Simulation summary

- Al3Sc4 (P6/mmm, No. 191): PET-OMat-S (machine-learned potential) lowest Γ-point phonon frequency excluding acoustic modes (imaginary reported as negative) 117.8 1/cm
- Hf6NiGe2 (P-62m), +1% uniaxial strain along [0001]: PET-OMAD-S (machine-learned potential) lowest Γ-point phonon frequency excluding acoustic modes (imaginary reported as negative) 91.79 1/cm
- AuIrV6 (Pm-3, No. 200): DFT (PBEsol) lowest Γ-point phonon frequency excluding acoustic modes (imaginary reported as negative) 100.3 1/cm
- Al2InP3 (P6322), -1.2% biaxial strain in the (10-10) plane: DFT (PBEsol) lowest Γ-point phonon frequency excluding acoustic modes (imaginary reported as negative) 49.78 1/cm